Calculated properties

When BSb (space group P4/nmm) is calculated with rev-vdW-DF2, the formation energy is 0.90 eV/atom.
When Ta2Nb3C2N3 (space group Amm2) is calculated with PET-MAD-S 1.6 (machine-learned potential), the volume is 11.1 Å³/atom.
We ran vdW-DF-cx on Ba₂ScNbO₆ (space group P4/mmm) (remark: doubtful: it includes the strain energy of another functional's geometry) and found that its formation energy is -3.43 eV/atom.
When ScIn2GaO6 (space group P-6m2) (at 2 GPa) is calculated with DFT-LDA, the calculated smallest direct gap is 1.742 eV.
We ran PBEsol+D3(BJ) on InAlO3 (space group P63/mmc) and found that its calculated smallest direct gap is 2.570 eV.
We ran PBE+D3(BJ) on HgSiCS (space group P3m1) and found that its volume is 15.7 Å³/atom.
We ran GGA-PBE on InGaPAs (space group I2₁2₁2₁) (-1% [010] uniaxial strain) (remark: doubtful: the gap is so narrow that the bands may be inverted) and found that its hole mass (harmonic mean over directions) is 0.050 m_e.
When Sb₂CO₅ (space group Imm2) (under an applied pressure of 1.5 GPa) is calculated with DFT-LDA, the mean electron effective mass is 0.53 m_e.